Computed values

PBE0 predicts that an aluminum dopant on an yttrium site paired with a germanium dopant on an yttrium site in cubic Y2O3 (remark: some electrons of Al_Y–Ge_Y(-3) may be the host's own; some electrons of Al_Y–Ge_Y(-5) may be the host's own; Al_Y–Ge_Y(-5) may not be converged) has a charge-state transition level (3-/5-) referenced to the VBM of 5.90 eV.
r2SCAN meta-GGA gives the (010) surface of Gd2NCl3 (space group Pbcn) (ending in 0.5 Cl (out of NCl) over Gd, Cl, NCl0.5 (out of NCl) and Cl) a surface energy σ of 0.39 J/m2.
r2SCAN meta-GGA predicts that the (10-14) surface of ZrTiN2 (space group R-3m) (ending in ZrTiN2 over ZrTiN2) has an E_vac − EF of 2.36 eV.
r2SCAN+rVV10 with HSE06 band edges gives a lithium dopant on a mercury site in HgZnTe2 (space group No. 115) a charge-state transition level (0/-) referenced to the VBM of 0.02 eV and a charge-state transition level (0/-) under the CBM of 0.95 eV.
r2SCAN meta-GGA gives Zn2Ti3O8(100) surface (space group No. 12) (top layer Zn, then 4 O) a computed forbidden gap width at the crystal surface of 2.72 eV.
r2SCAN meta-GGA gives a neutral Pt vacancy in UPt3 (space group P63/mmc) (Pt-rich) an energy of formation with atoms fixed at their unrelaxed positions of 1.60 eV and a total magnetic moment change ΔM of -0.1 μB.
r2SCAN with HSE06 band edges gives a manganese dopant on a niobium site in Ba2AlNbO6 (space group No. 225) a no-phonon line energy for hole trapping by the defect in charge state -2 of 2.99 eV, a relaxation energy for hole capture in charge state -2 of 1.08 eV, an avg. phonon energy (h⁺ capture at q = -2) of 63 meV, a lower bound on the electron–phonon coupling strength (Huang–Rhys S) for hole capture at defect charge -2 of 17.1, a classical barrier for nonradiative hole capture in charge state -2 of 0.84 eV and an Eem (radiative h⁺ capture, initial charge -2) of 1.91 eV.
HSE06 hybrid DFT predicts that a randomly mixed alloy of Zn0.75Mg1.25PN3 (space group No. 36) has a computed bandgap of 4.66 eV.
r2SCAN meta-GGA gives WMo3(100) surface (space group No. 12) (top layer WMo3, then WMo3) a surface energy σ of 3.15 J/m2.
r2SCAN meta-GGA predicts that α-CaAlF5(110) surface (space group No. 15) (top layer F, then F and Ca, from the bulk band edges) has an electron affinity χ of 1.12 eV.
r2SCAN+U gives the (011) surface of MnGe2F6 (space group P21/c) (ending in half a plane of F over Ge, half a plane of F and GeF) a height of occupied surface states above the valence-band maximum (VBM) of 0.20 eV and a direction-averaged surface stress (tensile positive) of 0.1 N/m.
r2SCAN+rVV10 with HSE06 band edges predicts that a vacancy on the magnesium sublattice in MgZn2Te3 (space group No. 9) (in the growth that favours it most) (remark: further charges may be stable) has a formation energy with the Fermi level at midgap of 0.64 eV.
HSE06 hybrid DFT gives a molybdenum antisite on the zinc site in Zn3Mo2O9 (space group No. 11) (site 2e at 0.35 0.25 0.2) (remark: further charges may be stable) a charge-state transition level (4+/3+) referenced to the VBM of 0.22 eV, a charge-state transition level (4+/3+) under the CBM of 4.27 eV, a charge-state transition level (3+/2+) referenced to the VBM of 1.12 eV, a charge-state transition level (3+/2+) under the CBM of 3.37 eV, a charge-state transition level (2+/+) referenced to the VBM of 2.36 eV and a charge-state transition level (2+/+) under the CBM of 2.13 eV.
r2SCAN meta-GGA predicts that a dilute Pt solute in L12 MnNi3 (space group Pm-3m) (remark: it replaces Ni) has a solution energy E_sol at solute saturation of 0.25 eV, a ΔV of 6.1 Å³ per solute atom and an impurity moment μ_imp of 0.2 μB.
r2SCAN+rVV10 gives chalcopyrite AgInTe2(101) surface (top layer Te, then In, Te and In, from the bulk band edges) an electron affinity χ of 4.65 eV.
r2SCAN meta-GGA predicts that InSbS4(010) surface (space group No. 74) (top layer a half layer of SbS2, then S) has a height of occupied surface states above the valence-band maximum (VBM) of 0.46 eV and a direction-averaged surface stress (tensile positive) of 0.0 N/m.
r2SCAN+rVV10 with HSE06 band edges predicts that a niobium dopant on a molybdenum site in 3R-MoTe2 (space group No. 160) (in the growth that favours it most) has a formation energy with the Fermi level at midgap of -0.21 eV.
r2SCAN with HSE06 band edges predicts that Mg on Na's site in NaCa2IO6 (space group P21/c) (in equilibrium with the phases into which the crystal would decompose) has a formation energy with the Fermi level at midgap of 0.92 eV.
r2SCAN+rVV10 with HSE06 band edges predicts that Zn4(P2S6)3 (space group No. 12) has a p-type pinning energy E_pin(p) − E_VBM of 0.14 eV.
r2SCAN with HSE06 band edges predicts that interstitial oxygen in SbO2F (space group No. 9) (in equilibrium with the phases into which the crystal would decompose) has a formation energy with the Fermi level at midgap of 2.69 eV.
r2SCAN with HSE06 band edges predicts that a nitrogen dopant on a sulfur site in Mg5Se4S (space group No. 71) (remark: further charges may be stable) has a spectral width of the emission at T = 300 K (e⁻ capture, initial q = 0) of 0.53 eV.
r2SCAN+rVV10 gives K2Na(CO3)(HCO3)·2H2O(010) surface (space group No. 62) (top layer K, then O, from the bulk band edges) an electron affinity χ of -0.08 eV.
HSE06 hybrid DFT predicts that a random alloy of SrGdYO4 (space group Pnma) has a computed bandgap of 5.18 eV.
r2SCAN+rVV10 with HSE06 band edges predicts that a lead dopant on a bismuth site in Bi2WO4(TeO3)2 (space group No. 15) (remark: further charges may be stable) has a charge-state transition level (+/-) referenced to the VBM of 0.86 eV and a charge-state transition level (+/-) under the CBM of 3.04 eV.
r2SCAN+rVV10 with HSE06 band edges gives a hafnium dopant on a zinc site in cubic ZnTe (in the growth that favours it most) a formation energy with the Fermi level at midgap of 2.39 eV.
r2SCAN meta-GGA predicts that CrB-type ScSi(001) surface (space group No. 63) (top layer ScSi, then ScSi) has an outward relaxation of surface Sc atoms relative to the slab center of -0.01 Å and an outward relaxation of surface Si atoms relative to the slab center of 0.12 Å.
HSE06 hybrid DFT predicts that an aluminum dopant on an indium site paired with a silicon dopant on an indium site in c-In2O3 (remark: the host may rearrange around Al_In–Si_In(+3)) has an E_bind for Al_In[+] + Si_In[+] + h⁺ ⇌ (Al_In-Si_In)[3+] (positive means attraction) of 0.63 eV.
r2SCAN meta-GGA predicts that SrMgPt(001) surface (space group No. 62) (top layer Sr, then Pt) has a direction-averaged surface stress (tensile positive) of 0.7 N/m.
r2SCAN meta-GGA gives the (100) surface of RhTaO4 (space group I41md) (ending in O over RhTaO2) a direction-averaged surface stress (tensile positive) of 1.0 N/m.
r2SCAN meta-GGA predicts that Mo6Fe7 mu phase(01-12) surface (top layer Mo2Fe2, then Fe, Mo, Fe, Mo, Fe, Mo2Fe2 and MoFe2) has a surface energy σ of 2.66 J/m2.
r2SCAN meta-GGA gives Sc3IrGa2(100) surface (space group No. 123) (top layer 3 Sc, then IrGa2 and, on the other side, top layer IrGa2, then 3 Sc) an average surface formation energy of 1.87 J/m2 and an average tensile surface stress (τ11 + τ22)/2 of 0.7 N/m.
r2SCAN meta-GGA gives Sm3MnAlS7(11-20) surface (space group No. 173) (top layer Sm, then SmS2) (remark: 4f levels left out) a height of occupied surface states above the valence-band maximum (VBM) of 0.12 eV and a direction-averaged surface stress (tensile positive) of 0.2 N/m.